{"compound": "Zn6Se5S", "space_group": "P31m, no. 157", "method": "HSE06 hybrid DFT", "remark": "doubtful: it includes the strain energy of another functional's geometry", "energy of mixing from ZnS and ZnSe in the P63mc structure [meV/atom]": 3.217}
{"compound": "Zn6SeS5", "space_group": "P31m, no. 157", "method": "PET-MAD-S 1.6 (machine-learned potential)", "energy of mixing from ZnS and ZnSe in the P63mc structure [meV/atom]": 4.300}
{"compound": "Zn2SeS", "space_group": "Cm", "method": "optB86b-vdW+U", "remark": "doubtful: it includes the strain energy of another functional's geometry", "energy of mixing from ZnS and ZnSe in the P63mc structure [meV/atom]": 6.133}